Formula, Space group, System, Functional, Result
CoAuCu, P3m1, at a pressure of 2.5 GPa, rSCAN, density of states N(E) averaged over approximately EF ± 0.2 eV 0.586 states/eV per atom; largest atomic spin magnetic moment 2.003 μB
In₄Se₃S, P3m1, -, PBE+D3(BJ), bulk elastic modulus 28 GPa
HfZrS4, P-3m1, -, PBE+D3(BJ), harmonic mean of the directional hole effective masses 0.636 m_0
Cd₃Zn₃STe₅, P3m1, -, DFT-PBEsol, calculated minimum vertical band gap 0.404 eV